When defect chalcopyrite mercury thiogallate is calculated with at 0 K, r2SCAN, the largest clamped Pockels coefficient r is 5.85 pm/V, the largest clamped n³r is 87.5 pm/V and the clamped n³r over the permittivity along the field in the best direction is 7.80 pm/V.
When tetragonal KBaTaO4 (I4mm) is calculated with at 0 K, r2SCAN, the largest clamped Pockels coefficient r is 10.85 pm/V, the clamped n³r in the best direction is 83.9 pm/V and the largest clamped n³r over the permittivity along the field is 4.28 pm/V.